{"compound": "BaPt2As", "space_group": "I-42d", "system": "-3% uniaxial strain along [110]", "method": "r²SCAN+SOC", "remark": "doubtful", "near-Fermi-level density of states (DOS, window half-width ≈ 0.2 eV) [states/eV per atom]": 0.305}
{"compound": "nickel copper telluride (NiCuTe)", "space_group": "F-43m", "method": "r²SCAN+rVV10", "near-Fermi-level density of states (DOS, window half-width ≈ 0.2 eV) [states/eV per atom]": 0.500, "average Fermi velocity [10⁵ m/s]": 6.223}
{"compound": "PtCu₂Al intermetallic", "space_group": "P4/mmm", "system": "on the lattice of NiCu2Al", "method": "DFT-HSE06", "near-Fermi-level density of states (DOS, window half-width ≈ 0.2 eV) [states/eV per atom]": 0.278, "average Fermi velocity [10⁵ m/s]": 8.971}
{"compound": "In₂SnSTe₂", "space_group": "P3m1", "method": "optB88-vdW", "near-Fermi-level density of states (DOS, window half-width ≈ 0.2 eV) [states/eV per atom]": 0.298}
{"compound": "ZrNbCN", "space_group": "P2₁/m", "method": "DFT-PBEsol", "near-Fermi-level density of states (DOS, window half-width ≈ 0.2 eV) [states/eV per atom]": 0.323, "G_VRH [GPa]": 178.0, "polycrystalline Young's modulus (Hill) [GPa]": 441.4, "Voigt-Reuss-Hill Poisson ratio ν_VRH": 0.240, "longitudinal sound speed in the polycrystalline material [km/s]": 8.272, "transverse elastic wave velocity in the polycrystal [km/s]": 4.840}
{"compound": "lithium barium bismuth phosphide (Li₂BaBiP)", "space_group": "I4mm", "method": "DFT-PBEsol", "near-Fermi-level density of states (DOS, window half-width ≈ 0.2 eV) [states/eV per atom]": 0.191}
{"compound": "Ga₃SbNAs₃", "space_group": "Amm2", "method": "DFT (LDA)", "near-Fermi-level density of states (DOS, window half-width ≈ 0.2 eV) [states/eV per atom]": 0.351}
{"compound": "Nb8Sn", "space_group": "Fmmm", "method": "DFT-HSE06", "near-Fermi-level density of states (DOS, window half-width ≈ 0.2 eV) [states/eV per atom]": 0.798}
{"compound": "platinum indium antimonide (Pt₃InSb)", "space_group": "P-6m2", "method": "r²SCAN+rVV10", "near-Fermi-level density of states (DOS, window half-width ≈ 0.2 eV) [states/eV per atom]": 0.459}
{"compound": "Sc4Au3In", "space_group": "R-3m", "method": "DFT-r2SCAN", "near-Fermi-level density of states (DOS, window half-width ≈ 0.2 eV) [states/eV per atom]": 0.666}
{"compound": "Lu₃Ag₂Al intermetallic", "space_group": "P-3m1", "method": "LAK", "near-Fermi-level density of states (DOS, window half-width ≈ 0.2 eV) [states/eV per atom]": 0.577}
{"compound": "L12 Pt3In", "space_group": "Pm-3m", "method": "optB86b-vdW", "near-Fermi-level density of states (DOS, window half-width ≈ 0.2 eV) [states/eV per atom]": 0.769, "average Fermi velocity [10⁵ m/s]": 3.917}